| Formula | Space group | Case | Method | Largest spin moment on one atom [μB] |
|---|---|---|---|---|
| ScAgCu2F8 | I-4 | +3.6% biaxial strain in the (001) plane, other dimensions held | PBE0 | 0.853 |
| Gd4Ru7Ge6 | Im-3m, cubic | - | PBE+U | 6.890 |